Simulation summary

Crystal & Symmetry & Theory & Plasma frequency [eV] & RMS Fermi velocity [×10⁵ m/s] & Figure of merit ρ0λ [×10⁻¹⁶ Ω m²] \\
\hline
Rh4YCa & F-43m & r2SCAN meta-GGA & 4.54 & 4.66 & 11.8 \\